Calculated properties

When ZnAs2O4 (zinc metaarsenite) (space group P21/c) is calculated with r2SCAN meta-GGA, the theoretical E_g is 4.03 eV.

When In2MgSiAs4 (space group I-42m) is calculated with r2SCAN meta-GGA, the shear modulus G is 31 GPa and the Young's modulus of elasticity is 79 GPa.

We ran r2SCAN meta-GGA on the (010) surface of InNi2Nd2 (space group Cmmm) (remark: on the Nd side of (010), next to Nd and Ni) and found that its DFT-r2SCAN reaction barrier for N2 dissociation from the adsorbed molecular precursor is 1.18 eV, its r2SCAN saddle-point energy for N2 dissociation is -0.13 eV and its r2SCAN energy of N2 fragments coadsorbed on neighboring sites is -1.93 eV.

When orthorhombic tungsten(VI) fluoride is calculated with HSE06 hybrid DFT, the theoretical smallest direct gap is 6.96 eV.

When the (010) surface of Ti3BO (space group Pmn21) is calculated with r2SCAN meta-GGA, the WF is 3.77 eV.

We ran r2SCAN meta-GGA on TiRhPtAl7 (space group I4mm) and found that its E_f is -0.71 eV atom⁻¹.

We ran r²SCAN+rVV10 on Ba3As2Se6 (space group R3c) and found that its compression modulus is 30 GPa.

We ran r²SCAN+rVV10 on the (010) surface of RuVO2F6 (space group Amm2) (remark: the crystal distorts in a learned potential) and found that its depth of the valence band maximum below the vacuum level in semilocal DFT is 9.31 eV and its χ (semilocal DFT) is 8.09 eV.